Calculated properties

Q: What does binary-encounter-Bethe (BEB) theory on Hartree-Fock orbitals with an ωB97M-V threshold give for gaseous TiCl3(hfac) (name: trichloro(hexafluoroacetylacetonato)titanium) (remark: not checked against measurements)?
A: The total electron-impact ionization cross section at 100 eV is 25.3 Å², the total electron-impact ionization cross section at 200 eV is 22.0 Å², the total electron-impact ionization cross section at 500 eV is 13.9 Å² and the total electron-impact ionization cross section at 1000 eV is 8.72 Å².

Task: estimate the r²SCAN+rVV10 result for a free-standing (101) slab of polar orthorhombic (Pca21) ZrO2 with 8 cation layers (polar axis along c, under -1.5% biaxial strain, clean surfaces) (remark: not checked against measurements).
Answer: in-plane stress along the cell's 4.99 Å edge (of the equally strained bulk crystal, positive if tensile) -6.26 GPa, in-plane stress perpendicular to the cell's 4.99 Å edge (of the equally strained bulk crystal, positive if tensile) -5.62 GPa and in-plane shear stress magnitude along the cell's 4.99 Å edge (of the equally strained bulk crystal) 0.06 GPa

Q: What does DD-PBE0 on HSE06 geometries give for the Si–Ti complex (Si(Al)–Ti(Al)) in AlN (aluminum nitride) (charge +1, spin 1/2, about C1 symmetry, nucleus: Al with 4 N at 1.87 to 1.95 Å, 3.17 Å from the atom with the most spin) (remark: the isotropic part lacks core polarization)?
A: The isotropic ²⁷Al hyperfine coupling a is 12.4 MHz and the axial ²⁷Al hyperfine coupling b (A∥ = a + 2b) is 1.15 MHz.

Q: What does PBEsol on r²SCAN+rVV10 geometries give for an unsupported 6-cation-layer Hf0.5Zr0.5O2 (110) slab cleaved from the tetragonal P42/nmc phase (indices defined for lattice constants 3.6, 3.6, 5.2 Å, hafnium and zirconium occupying alternate planes, double-sided adsorption with 4 H2O per side in a 26 Å² cell) (remark: the same calculation in r2SCAN+rVV10 missed its lab check; the bare film is only metastable)?
A: The energy change from the bare film (per H2O taken up, negative if favorable) is -1.249 eV.